Simulation summary

When the O-O pair (interstitial O) in ruthenium monoaluminide (space group Pm-3m) (CsCl type structure, 108-site supercell, 2.83 Å apart, sharing no host neighbours, each O beside 2 Al) is calculated with PBEsol on rescaled r2SCAN geometries (remark: not checked against measurements; the interaction reaches far, so further shells and periodic images may matter), the E_bind (> 0 attractive, < 0 repulsive) is -0.260 eV. When one Ru atom on a free-standing 1H-WS2 monolayer with a top-bottom S vacancy pair at the closest possible separation is calculated with r2SCAN+rVV10 (remark: this method missed its lab check), the depth of the deepest binding site below the free-atom energy (positive if bound) is 4.66 eV, the energy relative to bulk Ru at its deepest site is 2.01 eV and the ΔE at the most stable site, relative to an adatom on the defect-free sheet is -2.13 eV. When the Mn-H pair (Mn on Cu's site and interstitial H) in copper (space group Fm-3m) (cell with 108 lattice sites, defect–defect distance 4.01 Å, 1 bridging host atom, H 6-fold coordinated to Cu) is calculated with r²SCAN (remark: not checked against measurements), the E_bind (> 0 attractive, < 0 repulsive) is 0.008 eV. We ran r2SCAN+rVV10 on Cd single atom on suspended monolayer h-BN with a single V_N defect (remark: this method missed its lab check) and found that its depth of the deepest binding site below the free-atom energy (positive if bound) is 0.42 eV, its ΔETS for atom permeation, referenced to the gas-phase atom is 4.25 eV, its energy relative to bulk Cd at its deepest site is 0.91 eV, its energy relative to bulk Cd at the transition state for passing through is 5.58 eV, its ΔE at the most stable site, relative to an adatom on the defect-free sheet is -0.25 eV and its energy change from an adatom on the pristine sheet to the transition state for crossing the sheet is 4.42 eV. We ran HSE06+rVV10 on r2SCAN+rVV10 geometries on Ni adatom on freestanding h-BN monolayer with a B vacancy, biaxially stretched by 6% (remark: the same calculation in r2SCAN+rVV10 missed its lab check) and found that its depth of the deepest binding site below the free-atom energy (positive if bound) is 7.52 eV and its ΔE at the most stable site, relative to an adatom on the defect-free sheet is -6.93 eV. When a single Sb adatom on substrate-free graphene with a Stone-Wales defect is calculated with RPBE on r2SCAN+rVV10 geometries (remark: the same calculation in r2SCAN+rVV10 missed its lab check), the depth of the deepest binding site below the free-atom energy (positive if bound) is -0.07 eV, the ΔETS for atom permeation, referenced to the gas-phase atom is 6.47 eV, the ΔE at the most stable site, relative to an adatom on the defect-free sheet is -0.02 eV and the energy change from an adatom on the pristine sheet to the transition state for crossing the sheet is 6.38 eV. When one W atom on suspended single-layer 1H-MoTe2 containing one Mo vacancy is calculated with r2SCAN+rVV10 (remark: this method missed its lab check), the depth of the deepest binding site below the free-atom energy (positive if bound) is 11.58 eV, the ΔETS for atom permeation, referenced to the gas-phase atom is -3.97 eV, the energy relative to bulk W at its deepest site is -3.22 eV, the energy relative to bulk W at the transition state for passing through is 4.39 eV, the ΔE at the most stable site, relative to an adatom on the defect-free sheet is -9.93 eV and the energy change from an adatom on the pristine sheet to the transition state for crossing the sheet is -2.33 eV. When single Al adatom on suspended monolayer 1H (trigonal prismatic) MoS2 with one Mo site occupied by Nb is calculated with RPBE on r2SCAN+rVV10 geometries (remark: the same calculation in r2SCAN+rVV10 missed its lab check), the depth of the deepest binding site below the free-atom energy (positive if bound) is 3.00 eV, the ΔETS for atom permeation, referenced to the gas-phase atom is 2.21 eV, the ΔE at the most stable site, relative to an adatom on the defect-free sheet is -2.01 eV and the energy change from an adatom on the pristine sheet to the transition state for crossing the sheet is 3.20 eV.